Calculated properties

When RhZnCu4 [F-43m] is calculated with HSE06, the formation energy is 0.02 eV per atom.

We ran PBEsol on trigonal ScAu₂AgGa₂ [P3̄m1, trigonal] and found that its formation energy is -0.48 eV per atom.

We ran PET-MAD-S 1.6 (machine-learned potential) on tetragonal ordered ZrHfSi₀.₂₅Ge₀.₇₅ [I4mm, tetragonal] and found that its formation energy is -0.68 eV per atom.

When orthorhombic ordered In₀.₈Al₀.₂P [Imm2, orthorhombic] is calculated with LDA, the formation energy is -0.30 eV per atom.

When monoclinic RbLiZnS₂ [C2/c, monoclinic] is calculated with MS0 (remark: doubtful: it includes the strain energy of another functional's geometry), the formation energy is -1.20 eV per atom.

When tetragonal Sc₃Pd₂Cu [P4/mmm, tetragonal] is calculated with PET-OMat-S (machine-learned potential), the formation energy is -0.69 eV per atom.

When HgSnCl6 [R-3] is calculated with HSE06, the formation energy is -0.82 eV per atom.

When monoclinic K₂PBr₅ [C2, monoclinic] is calculated with MACE-MPA-0 (machine-learned potential), the formation energy is -1.16 eV per atom.

When rhombohedral Cu₂Zn₃O₅ [R3m, rhombohedral] is calculated with HSE06, the formation energy is -0.93 eV per atom.

When tetragonal MgZn₂WN₄ [I4̄2m, tetragonal] is calculated with BLYP (remark: doubtful: it includes the strain energy of another functional's geometry), the formation energy is -0.74 eV per atom.

We ran PBEsol on tetragonal ordered Mg₀.₅Zn₀.₅BeSe₂ [P4̄2m, tetragonal] and found that its formation energy is -0.82 eV per atom.

When orthorhombic Sc₂TaPt₃ [Immm, orthorhombic] is calculated with AM05 (remark: doubtful: it includes the strain energy of another functional's geometry), the formation energy is -0.92 eV per atom.

When rhombohedral ordered In₀.₅Al₀.₅Sb₀.₁₂₅As₀.₈₇₅ [R3m, rhombohedral] is calculated with r²SCAN, the formation energy is -0.43 eV per atom.

When YCuAs [P-6m2] is calculated with PBEsol, the formation energy is -0.95 eV per atom.

We ran PBEsol on orthorhombic ordered CsMg₀.₅Cd₀.₅As₀.₇₅P₀.₂₅ [Fmm2, orthorhombic] and found that its formation energy is -0.56 eV per atom.

When tetragonal Sr₂TeH₂ [I4/mmm, tetragonal] is calculated with r2SCAN-L, the formation energy is -1.17 eV per atom.

When Mg3Zn3S2Se2Te2 [P1] is calculated with r2SCAN+D3(BJ) (remark: doubtful: it includes the strain energy of another functional's geometry), the formation energy is -1.04 eV per atom.

When CdSbAs [P3m1] is calculated with HSE06, the formation energy is 0.07 eV per atom.

When trigonal Ga₄Al₂As₅Sb [P3m1, trigonal] is calculated with optB88-vdW (remark: doubtful: it includes the strain energy of another functional's geometry), the formation energy is -0.32 eV per atom.

We ran r²SCAN on trigonal ordered Ba₀.₅Ca₀.₅CuP [P3̄m1, trigonal] and found that its formation energy is -0.94 eV per atom.

When trigonal Mg₆Pd₂Zn [P3̄m1, trigonal] is calculated with r2SCAN+SOC, the formation energy is -0.35 eV per atom.

When D022 niobium trialuminide is calculated with r²SCAN, the formation energy is -0.49 eV per atom.

When orthorhombic Au₂CdPbS₂Se₂ [Fmm2, orthorhombic] is calculated with PBEsol, the formation energy is -0.13 eV per atom.

We ran PBEsol on Ag9Li [P4/mmm] and found that its formation energy is -0.04 eV per atom.

We ran r²SCAN on tetragonal NaMgAsO₄ [I4̄, tetragonal] and found that its formation energy is -2.12 eV per atom.

When Au2HgSiSe2Te2 [Fmm2] is calculated with mBEEF, the formation energy is -0.14 eV per atom.

We ran RPA@r2SCAN on fluorite-type barium fluoride (started as fluorite) and found that its formation energy is -4.13 eV per atom. As measured, it has a formation enthalpy of -1207.1 kJ/mol, or -4.1703 eV/atom (298 K).

When trigonal Mg₂YAs₂ [P3̄m1, trigonal] is calculated with SOGGA, the formation energy is -0.84 eV per atom.

We ran SevenNet-l3i5 (machine-learned potential) on tetragonal Cu₂ZnSiO₄ [I4̄, tetragonal] and found that its formation energy is -1.40 eV per atom.

When orthorhombic Ca₂PdPtN₂ [Pmmm, orthorhombic] is calculated with PBEsol, the formation energy is -0.71 eV per atom.

We ran r2SCAN+SOC on cubic ScZrGe₄ [F4̄3m, cubic] and found that its formation energy is -0.02 eV per atom.

When monoclinic ordered Sn₀.₅Ge₀.₃Si₀.₂ [Cm, monoclinic] is calculated with PBEsol, the formation energy is 0.07 eV per atom.